Simulation summary

PBEsol predicts that BaScAgSe3 (space group Cmcm) (remark: without LO-TO splitting) has a maximum zone-center phonon frequency (no LO-TO splitting) of 221 cm^-1.
r²SCAN predicts that CaMg3H4N4 (space group P2, No. 3) (remark: without LO-TO splitting) has a maximum zone-center phonon frequency (no LO-TO splitting) of 3266 cm^-1.
rVV10 predicts that Cd2MnI5Cl (space group Cm) (remark: without LO-TO splitting) has a maximum zone-center phonon frequency (no LO-TO splitting) of 191 cm^-1.
PBEsol gives Ga3B4P7 (space group I-4m2, No. 119) (-3% (100) biaxial strain) (remark: without LO-TO splitting) a maximum zone-center phonon frequency (no LO-TO splitting) of 732 cm^-1.
PET-OMat-S (machine-learned potential) gives K2VBr3F (space group Immm, No. 71) (same cell size and shape as K2VCl3F) (remark: without LO-TO splitting) a maximum zone-center phonon frequency (no LO-TO splitting) of 407 cm^-1.
r2SCAN+rVV10 predicts that rock-salt PbSe (space group Fm-3m) (+2.25% shear strain between [110] and [001]) (remark: without LO-TO splitting) has a maximum zone-center phonon frequency (no LO-TO splitting) of 49 cm^-1. Experimentally, unstrained PbSe (Fm-3m) has a zone-centre TO phonon of 44 cm⁻¹ (300 K).
SevenNet-0 (machine-learned potential) predicts that PbSnSSe (space group R3m, No. 160) (remark: without LO-TO splitting) has a maximum zone-center phonon frequency (no LO-TO splitting) of 177 cm^-1.
PET-OMAD-S+D3(BJ) (machine-learned potential) predicts that ScSI (space group R-3m) (remark: without LO-TO splitting) has a maximum zone-center phonon frequency (no LO-TO splitting) of 329 cm^-1.
PBEsol gives BaRuZnGe2 (space group I-4m2, No. 119) (remark: without LO-TO splitting) a maximum zone-center phonon frequency (no LO-TO splitting) of 230 cm^-1.
SevenNet-0 (machine-learned potential) gives SrNi (space group P63/mmc, No. 194) (remark: without LO-TO splitting) a maximum zone-center phonon frequency (no LO-TO splitting) of 133 cm^-1.
r2SCAN+D3(BJ) gives ordered SnS1.75Se0.25 (space group Cm, No. 8) (remark: without LO-TO splitting) a maximum zone-center phonon frequency (no LO-TO splitting) of 356 cm^-1.
PBEsol predicts that CaNi2Cd (space group R-3m, No. 166) (same cell size and shape as BaNi2Cd) (remark: without LO-TO splitting) has a maximum zone-center phonon frequency (no LO-TO splitting) of 231 cm^-1.
PBEsol gives GaAl3PSb3 (space group Cm, No. 8) (remark: without LO-TO splitting) a maximum zone-center phonon frequency (no LO-TO splitting) of 403 cm^-1.
r²SCAN gives W2NiAl3 (space group R-3m) (-4.5% uniaxial strain along [0001]) (remark: without LO-TO splitting) a maximum zone-center phonon frequency (no LO-TO splitting) of 595 cm^-1.
r²SCAN predicts that BaRuCdH6 (space group Cm, No. 8) (remark: without LO-TO splitting) has a maximum zone-center phonon frequency (no LO-TO splitting) of 1917 cm^-1.
r²SCAN gives NaSrCdBi (space group F-43m, No. 216) (remark: without LO-TO splitting) a maximum zone-center phonon frequency (no LO-TO splitting) of 131 cm^-1.
r²SCAN gives Na2MnSnBr6 (space group R3, No. 146) (remark: without LO-TO splitting) a maximum zone-center phonon frequency (no LO-TO splitting) of 166 cm^-1.
r²SCAN predicts that CdZnSeTe (space group Cc) (remark: without LO-TO splitting) has a maximum zone-center phonon frequency (no LO-TO splitting) of 204 cm^-1.
PBEsol+SOC predicts that CdHg2SeTe2 (space group I-4m2, No. 119) (remark: without LO-TO splitting) has a maximum zone-center phonon frequency (no LO-TO splitting) of 157 cm^-1.
PBEsol gives CdIn2SiO6 (space group R3, No. 146) (+2.25% (0001) biaxial strain) (remark: without LO-TO splitting) a maximum zone-center phonon frequency (no LO-TO splitting) of 650 cm^-1.
PBEsol gives KAgF2 (space group P63/mmc) (remark: without LO-TO splitting) a maximum zone-center phonon frequency (no LO-TO splitting) of 342 cm^-1.
r2SCAN+D3(BJ) predicts that NaLaSe2 (space group R-3m, No. 166) (remark: without LO-TO splitting) has a maximum zone-center phonon frequency (no LO-TO splitting) of 185 cm^-1.
r²SCAN predicts that CdHgSeTe (space group R3m, No. 160) ((0001) biaxial strain, ε∥ = +3%, ε⊥ = 0) (remark: without LO-TO splitting) has a maximum zone-center phonon frequency (no LO-TO splitting) of 158 cm^-1.
PET-OMAD-S (machine-learned potential) predicts that InGa2Al2P5 (space group I-4m2, No. 119) (remark: without LO-TO splitting) has a maximum zone-center phonon frequency (no LO-TO splitting) of 446 cm^-1.